Simulation summary

compound & symmetry & system & functional & remark & total spin magnetic moment of the cell [μ_B] & maximum atom-resolved spin moment [μ_B] \\
\hline
6H-lead diiodide & #156 & Te_I defect (site 3 of 6), substitution level 1/24 & rVV10 & - & 1 & 0.305 \\
Ba3ZrSn2O9 & #123 & N_O defect (site 1 of 4), substitution level 1/18 & BLYP & - & 1 & 0.802 \\
GaAlO3 & #146 & Ge_Ga defect (6-fold site), substitution level 1/8 & PBE & - & 0.925 & 0.307 \\
ordered Si0.5Ge2.5N4 & #6 & C_N defect (site 1 of 8), substitution level 1/16 & LDA & - & 0.996 & 0.546 \\
ordered SrZr0.2Ti0.8O3 & #166 & v_Ti^{×} defect (site 1 of 2), 25 atoms per supercell & PBE & - & 4 & 0.513 \\
ordered K0.5Na0.5I & #166 & v_K^{×} defect, 28 atoms per supercell & PBEsol & doubtful: the moment doesn't fit the electron count, so bands are partly filled on this k-mesh & 0.831 & 0.064 \\
CsLiTeO4 & #82 & vanadium dopant on a tellurium site, substitution level 1/4 & PBE & - & 1.001 & 0.219 \\
NaTlO2 & #166 & v_Na^{×} defect, 28 atoms per supercell & PBE & - & 0.999 & 0.078 \\